First-principles data

[DFT-r2SCAN] F on N's site with added H near the interface of Si3N4 on the polar faces of GaN, 1.2 Å into the GaN from interface 1, the Ga face, (0001), of GaN against Si3N4 (remark: one site in one model; not checked against measurements): ΔEb (positive if bound) with respect to H_i 4.9 Å deep in the GaN, EF = E_CBM(GaN) = 1.39 eV